{"compound": "the aqueous conversion of [Cu(C2H4NO2)(H2O)] (distorted T-shaped, singlet, ligand bound by 1 amine N and 1 carboxyl O) to [Cu(C2H4NO2)(H2O)3] (seesaw, singlet, ligand bound by 1 amine N)", "system": "balanced by liquid water; ligand, in any protonation state: glycinate", "method": "LC-ωPBE-D3(BJ)/SMD//B3LYP-D4 with no outer waters", "remark": "not checked against measurements", "ΔG° at 25 °C [kJ mol⁻¹]": 32.2}
{"compound": "monoclinic (P21/c) ZrO2 with Lu on 12.5% of the cation sites and Ta on 12.5% of the cation sites", "system": "stress-free, one quasi-random Zr24Lu4Ta4O64 cell", "method": "PBEsol", "remark": "not checked against measurements", "energy above the polar orthorhombic phase (Pca2_1) [meV per formula unit]": -43.1}
{"compound": "single gas-phase pair of neutral Ni and Rb atoms", "system": "projectile: Rb, target: Ni at rest, energy: lab frame, scattering: classical, potential: repulsive part, state: lowest found", "method": "scalar-relativistic r2SCAN", "remark": "not checked against measurements", "nuclear stopping cross section per target atom at a projectile energy of 246 eV [eV Å²]": 437, "nuclear stopping cross section per target atom at a projectile energy of 737 eV [eV Å²]": 838, "nuclear stopping cross section per target atom at a projectile energy of 2456 eV [eV Å²]": 1590, "nuclear stopping cross section per target atom at a projectile energy of 7369 eV [eV Å²]": 2460}
{"compound": "α-cristobalite SiO₂(101) with a surface Si-H density of 4.9 nm⁻²", "system": "reaction Si-H* + HfCl4 → Si-Cl* + HfHCl3, surface cell area 1.63 nm², p = 10 Pa", "method": "transition-state theory on HSE06-D3(BJ)//r2SCAN+rVV10", "remark": "r2SCAN+rVV10 missed its lab check on sticking probabilities", "E_a(from adsorbed state, 250 °C) in the Arrhenius rate law [eV]": 1.03, "log10 of the rate constant from the adsorbed state in s⁻¹ at 250 °C": 1.8, "log10 k_r (reverse reaction, k_r in s⁻¹) at 250 °C": 10.9, "lg of the reactive collision probability at the surface at 250 °C": -10.2}
{"compound": "H-transfer step from adsorbed Ru(C₂H₅) to the Ru(0001) surface, Ru(C₂H₅)* → Ru(CH₃CH)* + H*", "method": "harmonic transition-state theory on optB88-vdW//rev-vdW-DF2", "remark": "the same calculation in rev-vdW-DF2 missed its lab check on barriers", "log₁₀ of the forward rate constant k_f (s⁻¹) at 200 °C": 8.5, "log₁₀ of the forward rate constant k_f (s⁻¹) at 300 °C": 9.2, "log₁₀ of the forward rate constant k_f (s⁻¹) at 400 °C": 9.8, "300 °C reverse rate constant per site at unit coverages, log10(k/s⁻¹)": 7.8}
{"compound": "GaN in the B4 (wurtzite) structure", "system": "(0001) film with ε_xx = ε_yy = -3% in the film plane, single domain", "method": "PBEsol", "remark": "not checked against measurements", "piezoelectric charge constant d33,f of a clamped film, perpendicular to the film plane [pm/V]": 1.02}
{"compound": "aqueous Si-N acid hydrolysis of Si(NH₂)₃-NH₂ (SiN cluster model) with H₃O⁺", "system": "3 added explicit waters, c(etchant) = 1 mol/L, along the associative path", "method": "DLPNO-CCSD(T)/CBS//B3LYP-D4 plus ωB97M-V/SMD solvation", "remark": "this method missed its lab check; ωB97M-V's Si-N barriers are far below those from measured etch rates", "activation free energy at 25 °C (largest rise from the reactants or any earlier minimum) [kJ mol⁻¹]": 43.3, "log10(k_Eyring/s⁻¹) per bond at 25 °C with 1 mol/L etchant": 5.2}
{"compound": "heavily Sn-doped Si₃Ge (P-4m2) with 6.25% substitution on the Ge sublattice (7.5×10²⁰ cm⁻³)", "system": "ordered alloy, neutral dopants in a periodic supercell, undoped r2SCAN lattice parameters, without SOC", "method": "HSE06 on r2SCAN geometries", "remark": "this method missed its lab check", "theoretical dopant-induced band-gap change ΔE_g between host-derived band edges [eV]": -0.032}